Simulation summary

crystal, symmetry, case, theory, remark, result, measured
rhombohedral F3 In2 O3 Tl1 W1, R3, -, PET-OMat-S (machine-learned potential), doubtful: the cell and its end members may not have kept one structure, mixing energy relative to Tl3WO3F3 and In3WO3F3 in the R3 structure 3.827 meV atom⁻¹, -
thortveitite-type indium digermanate, C2/m, "substitutional Cr impurity at the Ge site, site fraction 1/8", evGW@r²SCAN, doubtful, calculated widest gap in the density of states around EF 2.710 eV, undoped In2Ge2O7 (C2/m): band gap = 4.43 eV